Computed values

crystal	space group	case	functional	remark	emission peak if radiative (electron capture at charge 0) [eV]
ordered In0.25Al0.75P	P-43m	substitutional Pd on the Al site, alloy with ordered site occupancies	r²SCAN with HSE06 band edges	such peaks were too low in GaN	1.04